r²SCAN run on Cu2MgS3SiTe (Pmn21, No. 31) finished: calculated E_gap = 1.6 eV
r²SCAN+SOC run on Ge2Ir (C2/m, No. 12), neutral Ge vacancy (VGe) (site 2 of 3), 36-atom cell, Ge-rich (remark: doubtful: it includes the strain energy of another functional's geometry) finished: defect formation energy = 1.7 eV
PET-MAD-S 1.6 (machine-learned potential) run on PdPtSeTe3, neutral Se vacancy (VSe) in a sheet, 24-atom cell, from the pure elements (remark: doubtful: it includes the strain energy of another functional's geometry) finished: defect formation energy = 0.6 eV
GGA-PBEsol run on Ca3Se4Sn, (110) slab, about 12 Å thick ({100} on the underlying cubic axes), with Cd for the outermost Ca finished: mean NN distance = 2.782 angstrom, z_max − z_min of the atomic positions = 8.961 angstrom, nearest-neighbor distance between a substituted site and the rest of the film = 2.719 angstrom
PBEsol+D3 run on Mg3Se4Sn (I-42m, No. 121), Cu incorporated on the Sn sublattice (CuSn), 1 in 5 finished: calculated maximum gap around the Fermi energy = 1.393 eV, calculated energy gap between occupied and unoccupied states = 0.000 eV
DD-r²SCANH run on modified spinel zinc silicate, Co incorporated on the Zn sublattice (CoZn) (site 2 of 3), 1 in 8 finished: calculated maximum gap around the Fermi energy = 5.272 eV, calculated energy gap between occupied and unoccupied states = 5.272 eV, net spin magnetic moment per cell = 3 μ_B, maximum site-projected spin moment = 2.769 μ_B; vs experiment: undoped Zn2SiO4 (willemite, R-3): band gap = 5.4 eV
PET-OMAD-S (machine-learned potential) run on Cl2In2S5Sb4Se3 (P1, No. 1) finished: mean atomic volume = 23 Å³ per atom
r²SCAN run on AgPtSc (P21/m, No. 11) finished: lattice constant a = 4.520 angstrom, cell length b = 5.460 angstrom, lattice constant c = 4.915 angstrom, volumetric mass density = 10.73 g/cm3, mean NN distance = 2.744 angstrom, average nearest-neighbor distance around Sc (CN = 11) = 2.945 angstrom
r²SCAN+D3(BJ) run on ordered GaSe0.5S0.5 (Cm, No. 8) finished: lattice constant a = 19.04 angstrom, cell length b = 3.668 angstrom, lattice constant c = 8.210 angstrom, volumetric mass density = 4.501 g/cm3, mean NN distance = 2.369 angstrom, angle β between the conventional lattice vectors a and c = 104.8 degrees
GGA-PBEsol run on sinoite (disilicon dinitride oxide), Mn incorporated on the Si sublattice (MnSi), 1 in 16 finished: net spin magnetic moment per cell = 3 μ_B, maximum site-projected spin moment = 2.296 μ_B
PET-OMat-S (machine-learned potential) run on ordered Pb2Zn0.5Cd0.5SnTe4 (I4/mmm, No. 139) finished: formation energy per atom = -0.3 eV atom⁻¹
GGA-PBEsol run on Au2Si2Yb (I4/mmm, No. 139), (100) slab, 4.3 Å film finished: vacuum work function = 4.3 eV
PET-OMAD-S (machine-learned potential) run on AuCuPd6Sn4 (P-3m1, No. 164), Ag incorporated on the Au sublattice (AgAu), 1 in 4 finished: energy of substitution = 0.0 eV
MACE-MPA-0 (machine-learned potential) run on AsPt5Sc (P4/mmm, No. 123) finished: mean atomic volume = 17 Å³ per atom
HSE run on TaRh2 (Pnma), (001) surface, 12.3 Å film finished: vacuum work function = 4.3 eV
HSE run on AuLaSn (F-43m, No. 216), (110) slab, 4.9 Å film finished: conduction band minimum below the vacuum level = 2.7 eV
r²SCAN run on CuNa5O2Te (P4/mmm, No. 123), I incorporated on the Te sublattice (ITe), 1 in 4 finished: net spin magnetic moment per cell = 1 μ_B, maximum site-projected spin moment = 0.020 μ_B
PET-MAD-S 1.6 (machine-learned potential) run on AgPd2Sb (Fm-3m, No. 225), (110) slab, 11.4 Å film finished: specific surface energy = 0.8 J/m2
SevenNet-l3i5 (machine-learned potential) run on AgS2 (Fmmm, No. 69), Cd incorporated on the Ag sublattice (CdAg), 1 in 10 (remark: doubtful: it includes the strain energy of another functional's geometry) finished: energy of substitution = -0.6 eV
HSE run on Ga5N2P2As (Imm2), (100) surface, 7.3 Å film finished: calculated E_gap = 1.1 eV
LDA run on Al5MgSc4 (P4/mmm, No. 123), (101) slab, 9.3 Å film finished: calculated E_gap = 0.0 eV
optB88-vdW run on Ir3S8 (R-3, No. 148), P incorporated on the S sublattice (PS) (4-fold site), 1 in 24 finished: electronic DOS in a window of about ±0.4 eV centered on the Fermi energy = 0.149 states/eV per atom
r²SCAN run on W4MoC5 (P-6m2), O substituting for C (site 1 of 3), 20% O finished: lattice constant a = 2.887 angstrom, lattice constant c = 15.64 angstrom, mean distance between the dopant and its 6 nearest neighbours = 2.433 angstrom, change in cell volume per atom = 8.569 %
r²SCAN+rVV10 run on FeMn2Sn3 (Cmmm, No. 65), Al incorporated on the Sn sublattice (AlSn) (site 1 of 2), 1 in 18 finished: electronic DOS in a window of about ±0.4 eV centered on the Fermi energy = 0.535 states/eV per atom, near-E_F spin polarization = -12.75 %, net spin magnetic moment per cell = 50.84 μ_B, maximum site-projected spin moment = 3.506 μ_B
PET-OMAD-S (machine-learned potential) run on GeNaP (P63mc, No. 186), (11-20) slab, 9.0 Å film finished: specific surface energy = 0.8 J/m2
GGA-PBEsol run on AgPd2Sc2 (P4/mbm, No. 127), neutral Sc vacancy (VSc), 30-atom cell finished: electronic DOS in a window of about ±0.4 eV centered on the Fermi energy = 0.575 states/eV per atom
r²SCAN run on Si2TiZr2 (P4/mbm, No. 127) finished: lattice constant a = 6.865 angstrom, lattice constant c = 3.752 angstrom
r²SCAN+rVV10 run on Cu7Pd3 (P-1, No. 2), Ni incorporated on the Pd sublattice (NiPd) (next to 12 Cu), 1 in 9 (remark: doubtful: it includes the strain energy of another functional's geometry) finished: energy of substitution = 0.7 eV
r²SCAN+SOC run on MnP-type platinum silicide, Mg incorporated on the Pt sublattice (MgPt), 1 in 16 (remark: doubtful: it includes the strain energy of another functional's geometry) finished: energy of substitution = 1.8 eV
optB88-vdW run on AgCa3Mg2 (P4/mmm, No. 123), neutral Ca vacancy (VCa) (13-fold site), 24-atom cell finished: electronic DOS in a window of about ±0.4 eV centered on the Fermi energy = 0.763 states/eV per atom
GGA-PBEsol run on ScAlN2 (P3m1), (11-20) surface, 5.0 Å film finished: conduction band minimum below the vacuum level = 2.5 eV
GGA-PBEsol run on Au2CuNi3Sn2 (Pm, No. 6), neutral Au vacancy (VAu) (next to 2 Au, 6 Ni and 4 Sn), 32-atom cell finished: mean outward relaxation of the nearest neighbours around the defect = -0.077 angstrom, maximum host-atom displacement Δr_max = 0.307 angstrom